First-principles data

When a defect pair of a germanium-on-zirconium substitution and an oxygen monovacancy in monoclinic ZrO2 (net charge +2, at the O lattice position having 3 Zr atoms 2.05 to 2.16 Å away) is calculated with r2SCAN meta-GGA, the average Bader charge of 2 Zr atoms 4.0 Å from the defect center is 2.67 e, the QTAIM charge of a single O atom 4.0 Å away from the defect centre is -1.34 e and the QTAIM charge of a single O atom 4.9 Å away from the defect centre is -1.35 e.